{"compound": "Bi4Sn2Au2Pt4Ni4Y5Lu5Sb4", "space_group": "I-4", "method": "r²SCAN", "E_hull (compound itself excluded from the hull) [meV per atom]": 36}
{"compound": "FeMn2O3", "space_group": "I-4m2", "method": "r2SCAN+U", "E_hull (compound itself excluded from the hull) [meV per atom]": 37}
{"compound": "TaSi2P4", "space_group": "R3m", "method": "r2SCAN+D4", "E_hull (compound itself excluded from the hull) [meV per atom]": 58, "DOS at E_F [per eV per atom]": 0.30}
{"compound": "Al2Ga2OsRu", "space_group": "P4/mmm", "method": "r²SCAN", "E_hull (compound itself excluded from the hull) [meV per atom]": 34, "DOS at E_F [per eV per atom]": 0.08}
{"compound": "BiCdSrCs2As", "space_group": "Pbam", "method": "r2SCAN+rVV10", "remark": "with spin-orbit coupling", "E_hull (compound itself excluded from the hull) [meV per atom]": 75}
{"compound": "(NO)(PF6)", "space_group": "P1", "method": "r2SCAN+rVV10", "E_hull (compound itself excluded from the hull) [meV per atom]": -46}
{"compound": "Bi3La19Sr5S29", "space_group": "P1", "method": "r²SCAN", "E_hull (compound itself excluded from the hull) [meV per atom]": 35}
{"compound": "MoHgAsPSe2", "space_group": "P3m1", "method": "r2SCAN+rVV10", "remark": "with spin-orbit coupling", "E_hull (compound itself excluded from the hull) [meV per atom]": 88}
{"compound": "SiO2", "space_group": "Cc", "method": "r²SCAN", "E_hull (compound itself excluded from the hull) [meV per atom]": 7}
{"compound": "TiNb4O5", "space_group": "P4/mmm", "method": "r²SCAN", "E_hull (compound itself excluded from the hull) [meV per atom]": 13, "DOS at E_F [per eV per atom]": 0.28}
{"compound": "KHI2", "space_group": "Immm", "method": "r2SCANh", "remark": "with spin-orbit coupling", "E_hull (compound itself excluded from the hull) [meV per atom]": 52}
{"compound": "delafossite RhAgO2", "method": "r²SCAN", "E_hull (compound itself excluded from the hull) [meV per atom]": 0}
{"compound": "RuAs4", "space_group": "C2/c", "method": "r2SCAN+rVV10", "E_hull (compound itself excluded from the hull) [meV per atom]": 47}
{"compound": "Mg5Al6O14", "space_group": "P-1", "method": "r²SCAN", "E_hull (compound itself excluded from the hull) [meV per atom]": 68, "cohesive energy [eV atom⁻¹]": 5.94}
{"compound": "YSb3Se6", "space_group": "P2_1/c", "method": "r²SCAN", "E_hull (compound itself excluded from the hull) [meV per atom]": 26}
{"compound": "TiMnBi2O6", "space_group": "R3", "method": "r2SCAN+U", "remark": "with spin-orbit coupling", "E_hull (compound itself excluded from the hull) [meV per atom]": 32}